## alpha-Al2O3, hydrogen-on-oxygen substitution (HO), charge state +1
PBEsol results
nearest-neighbor H–Al distance (2 Al atoms): 1.91 Å
radial force constant kr between H and each of its 2 nearest Al neighbours: 0.2 eV/Å²
interatomic distance r(H–Al) to the 3rd through 4th closest Al atoms: 2.16 Å
H–Al stretching force constant for the 3rd to 4th nearest Al atoms: -1.1 eV/Å²